Simulation summary

Q: What does r²SCAN give for Cr1 Cs2 H6 Li1 in #164 (AFM, alternating (0001) planes)?
A: The magnetic moment is 0.0 μB/atom.

Q: What does HSE give for Lu1 O6 Sc3 in #148?
A: The E_f is -3.7 eV/atom.

Q: What does PBEsol+DMFT give for L10 NiFe in P4/mmm (+2.25% shear strain between [001] and [100])?
A: The maximum long-time d-shell magnetic moment in the paramagnetic phase is 2.080 μ_B and the maximum short-time (τ = 0) d-shell moment is 2.501 μ_B.

Task: estimate the r²SCAN result for Hg2 Mg1 Te4 Zn1 in #160 (R3m atomic arrangement with 20% mixed pairs).
Answer: energy difference ΔE with respect to the R3m arrangement having 40% dissimilar-atom pairs 1.207 meV/atom